Compound  Space group  System  Method  Calculated band gap [eV]
NbV2In  Ama2  +1.5% biaxial strain in (001), no Poisson relaxation  revTPSS  0.00